{"formula": "MnIn₃O₆", "sg": "R-3", "xc": "r²SCAN+U", "electron eff. mass (ab plane) [mₑ]": 0.43, "electron effective mass along [001] [mₑ]": 0.45}
{"formula": "NbOBr₃", "sg": "P-42₁m", "xc": "r²SCAN+rVV10", "electron eff. mass (ab plane) [mₑ]": 4.9, "electron effective mass along [001] [mₑ]": 8.7}
{"formula": "Bi₄CoFe₃O₁₂", "sg": "P1", "xc": "r²SCAN+U", "effective electron mass in the b direction [mₑ]": 7.1, "conduction-band effective mass at 2° from [1−11] [mₑ]": 22}
{"formula": "Rb₃AgNi₂F₉", "sg": "C2/m", "xc": "r²SCAN+U", "effective electron mass in the b direction [mₑ]": 0.96, "me* (⊥ ab) [mₑ]": 1.5, "electron m* (∥ a) [mₑ]": 8.3}
{"formula": "MnS6Br2", "sg": "C2/m", "xc": "r²SCAN+rVV10", "effective electron mass in the b direction [mₑ]": 0.52, "conduction-band effective mass at 5° from [10−1] [mₑ]": 0.60, "electron effective mass me* at 29° from the (001) normal [mₑ]": 7.9}
{"formula": "MgCrAs2O7", "sg": "P21/c", "xc": "r²SCAN+U", "effective electron mass at 4° to the c direction [mₑ]": 0.43, "electron eff. mass (4° off the (100) normal) [mₑ]": 0.48, "effective electron mass in the b direction [mₑ]": 0.49}
{"formula": "γ-N", "xc": "r²SCAN+rVV10", "electron eff. mass (ab plane) [mₑ]": 1.1, "electron effective mass along [001] [mₑ]": 2.5}
{"formula": "CsTe₄", "sg": "P2₁/c", "xc": "r²SCAN+rVV10", "effective electron mass in the b direction [mₑ]": 0.31, "electron effective mass me* at 11° from the (001) normal [mₑ]": 1.1, "effective electron mass at 11° to the a direction [mₑ]": 4.8}
{"formula": "AgPbSbS3", "sg": "P21/c", "xc": "r2SCAN meta-GGA", "effective electron mass at 18° to the a direction [mₑ]": 0.48, "effective electron mass in the b direction [mₑ]": 0.55, "electron effective mass me* at 18° from the (001) normal [mₑ]": 1.7}
{"formula": "Sr₃CdPdO₆", "sg": "R-3c", "xc": "r2SCAN meta-GGA", "electron eff. mass (ab plane) [mₑ]": 4.3, "electron effective mass along [001] [mₑ]": 5.7}
{"formula": "CuHgF₄", "sg": "I4/mcm", "xc": "r2SCAN meta-GGA", "electron eff. mass (ab plane) [mₑ]": 0.47, "electron effective mass along [001] [mₑ]": 0.49}
{"formula": "SrCaPI", "sg": "R3m", "xc": "r²SCAN+rVV10", "electron eff. mass (ab plane) [mₑ]": 0.44, "electron effective mass along [001] [mₑ]": 0.48}
{"formula": "TlScSnCl6", "sg": "P312", "xc": "r²SCAN+rVV10", "electron eff. mass (ab plane) [mₑ]": 12, "electron effective mass along [001] [mₑ]": 4.1}
{"formula": "CuTi₂O₂(PO₄)₂", "sg": "P2₁/c", "xc": "r2SCAN meta-GGA", "electron effective mass along [001] [mₑ]": 1.6, "effective electron mass in the b direction [mₑ]": 7.3}
{"formula": "Cs₄Ga₂Se₅", "sg": "P-1", "xc": "r²SCAN+rVV10", "conduction-band effective mass at 17° from [10−1] [mₑ]": 0.67, "conduction-band effective mass at 21° from [1−11] [mₑ]": 1.3, "conduction-band effective mass at 12° from [110] [mₑ]": 1.6}
{"formula": "La₂Bi₇O₁₄", "sg": "P1", "xc": "r2SCAN meta-GGA", "effective electron mass in the b direction [mₑ]": 2.3, "electron eff. mass (9° off the (100) normal) [mₑ]": 6.8}
{"formula": "C₁₄H₂₈MnN₆O₄S₂", "sg": "P-1", "xc": "r²SCAN+rVV10", "effective electron mass at 18° to the c direction [mₑ]": 3.3, "me* at 19° from the (010) plane normal [mₑ]": 5.1, "effective electron mass at 25° to the a direction [mₑ]": 13}
{"formula": "trirutile ZnTa₂O₆", "xc": "r2SCAN meta-GGA", "electron eff. mass (ab plane) [mₑ]": 3.0, "electron effective mass along [001] [mₑ]": 1.1}
{"formula": "C₈H₂₄AlGe₂P", "sg": "P-1", "xc": "r²SCAN+rVV10", "me* at 13° from b [mₑ]": 3.7, "conduction-band effective mass at 17° from [10−1] [mₑ]": 7.2, "conduction-band effective mass at 15° from [101] [mₑ]": 9.2}
{"formula": "PmF3", "sg": "I4/mmm", "xc": "r2SCAN meta-GGA", "electron eff. mass (ab plane) [mₑ]": 0.60, "electron effective mass along [001] [mₑ]": 0.49}
{"formula": "C₁₈H₁₈S₄", "sg": "P2₁/c", "xc": "r²SCAN+rVV10", "effective electron mass in the b direction [mₑ]": 6.5, "electron effective mass me* at 7° from the (001) normal [mₑ]": 11, "effective electron mass at 7° to the a direction [mₑ]": 17}
{"formula": "FrEuO2", "sg": "P63/mmc", "xc": "r2SCAN meta-GGA", "electron eff. mass (ab plane) [mₑ]": 4.0, "electron effective mass along [001] [mₑ]": 4.5}
{"formula": "KIn₂TaCl₈", "sg": "P-1", "xc": "r²SCAN+rVV10", "me* at 3° from b [mₑ]": 1.9, "conduction-band effective mass at 19° from [1−11] [mₑ]": 10, "electron eff. mass (23° off the (100) normal) [mₑ]": 13}
{"formula": "Rb₂Li₂HfSe₄", "sg": "C2/m", "xc": "r²SCAN+rVV10", "effective electron mass in the b direction [mₑ]": 0.22, "electron effective mass along [001] [mₑ]": 0.88}